rev-vdW-DF2 run on ordered Ta0.5Nb0.5Se3 in Pm, No. 6 finished: E_f = -0.66 eV atom⁻¹
r2SCANh run on NaTiOF3 in P21/c, No. 14 finished: net magnetization = 0.00 μB/atom
HSE06 run on BaSnGeSbAs in Pmm2, No. 25 finished: calculated electronic band gap = 0.19 eV
a symmetry test for polarity (on r2SCAN+U's structure) run on Cu3Mo2O9 in P-1, No. 2 finished: intrinsic coercive field = 0 MV/cm
r2SCAN+rVV10 run on NaPrSnSe3 (10-1) surface in C2, No. 5 finished: surface formation energy = 0.42 J/m2
isotropic Eliashberg theory in r2SCAN run on TaNb4C4N in C2/m finished: isotropic Eliashberg T_c = 17.5 K
r2SCAN+rVV10 run on Ba4AgHgGeAs (100) surface in P4/mmm, No. 123 finished: surface formation energy = 0.64 J/m2
r²SCAN run on Sc2NbC3 in Immm, spin-orbit: if heavy finished: ω_log = 35.7 meV, intrinsic London penetration depth from r²SCAN, with any correction for spin-orbit coupling = 49 nm, intrinsic coherence length ξ_0 (r²SCAN, SOC-corrected where applicable) = 647 nm, r2SCAN pairing gap variation over the Fermi surface, with spin-orbit correction if any = 115 %, r2SCAN λ⟨ω²⟩ with spin-orbit correction where applied = 878 meV²